Simulation summary

formula & symmetry & theory & result & experiment \\
\hline
LiAsO3 & Pnma & HSE06 & theoretical least direct gap 3.71 eV & - \\
Cs₂HgO₂ & I4/mmm & r2SCAN & theoretical band gap 2.60 eV & - \\
Li₄SrN₂ & I4₁/amd & r2SCAN & volume 13.9 Å³/atom & - \\
tetragonal BiOI & P4/nmm & r2SCAN+rVV10 & hole mass in the heaviest direction 8.50 mₑ; holes' distance to the next band at their edge 0.17 eV; electrons' least distance to the next band, among the states near their edge 0.63 eV; holes' least distance to the next band, among the states near their edge 0.00 eV; mean mass of the heavier carrier 0.75 mₑ & - \\
Zn3F7 & I-4m2 & r2SCAN+rVV10 & volume 13.1 Å³/atom & - \\
MgRh₂Si₂ & I4/mmm & PBE & volume 15.9 Å³/atom & - \\
Zr2HCl4 & Pm & optB86b-vdW & density 4.07 g/cm³; energy above competing phases 72 meV/atom; states at Fermi level 0.29 per eV per atom & - \\
ordered Ga₀.₂Al₀.₈As & Imm2 & r2SCAN+rVV10 & volume 22.7 Å³/atom & - \\
LaSbS & P4/nmm & r2SCAN & density 6.08 g/cm³; energy above competing phases -82 meV/atom; cohesive energy 4.97 eV/atom; states at Fermi level 0.09 per eV per atom & - \\
Li₂LaP₂ & I4/mmm & r2SCAN & density 3.96 g/cm³; energy above competing phases 108 meV/atom; cohesive energy 3.85 eV/atom; states at Fermi level 0.43 per eV per atom & - \\
Cu₂PSe₄ & I4̄2m & PBEsol with the coupling to phonons & Sommerfeld coefficient γ 28.53 mJ/(mol K²) & - \\
c-boron nitride & - & HSE06 & theoretical band gap 5.81 eV & band gap 6.4 eV (zincblende, 300 K) \\